Calculations on SrSi (strontium silicide) [Cmcm, no. 63] (lattice fixed to that of CaSi) with LDA yield a DOS within ~0.2 eV of E$_{F}$ of 0.359 states/eV per atom and a Fermi velocity averaged over the Fermi surface of 3.604 10⁵ m/s.
With PBEsol, we obtain for CrB-type NbB [Cmcm] a DOS within ~0.2 eV of E$_{F}$ of 0.236 states/eV per atom, a Fermi velocity averaged over the Fermi surface of 5.987 10⁵ m/s, a Drude plasma energy ħω_p averaged over directions of 4.886 eV and a direction-averaged ρλ of 13.82 10⁻¹⁶ Ω m².
With PBE, we obtain for the Ti-Ta-W compound TiTaW$_{2}$ [P4mm, no. 99] a DOS within ~0.2 eV of E$_{F}$ of 1.192 states/eV per atom and a Fermi velocity averaged over the Fermi surface of 4.135 10⁵ m/s.
Calculations on AlB2-type HfB2 [P6/mmm] with PBEsol yield a DOS within ~0.2 eV of E$_{F}$ of 0.092 states/eV per atom, a VRH shear modulus G of 256.7 GPa, a Young's modulus E in the Hill approximation of 581.8 GPa, a C$_{11}$ of 627.0 GPa, a C$_{12}$ of 63.17 GPa and a C$_{13}$ of 132.5 GPa. When HfB2 (P6/mmm) is measured, the shear modulus is 223 GPa (ceramic) and the Young's modulus is 480 GPa (hexagonal).
Calculations on TiNbC$_{2}$ (titanium niobium carbide) [P4/mmm, no. 123] with LDA yield a DOS within ~0.2 eV of E$_{F}$ of 0.313 states/eV per atom and a Fermi velocity averaged over the Fermi surface of 6.472 10⁵ m/s.
Calculations on α-NiS [P63/mmc] (at 5 GPa) with LDA yield a DOS within ~0.2 eV of E$_{F}$ of 0.583 states/eV per atom and a Fermi velocity averaged over the Fermi surface of 3.757 10⁵ m/s.
With PBEsol, we obtain for WMoC (tungsten molybdenum carbide) [R3m, no. 160] a DOS within ~0.2 eV of E$_{F}$ of 0.491 states/eV per atom and a Fermi velocity averaged over the Fermi surface of 5.804 10⁵ m/s.
Calculations on half-Heusler MgPdSb with PBEsol yield a DOS within ~0.2 eV of E$_{F}$ of 0.408 states/eV per atom, a Fermi velocity averaged over the Fermi surface of 8.223 10⁵ m/s, a VRH shear modulus G of 32.93 GPa, a Young's modulus E in the Hill approximation of 88.20 GPa, a C$_{11}$ of 129.8 GPa and a C$_{12}$ of 72.17 GPa.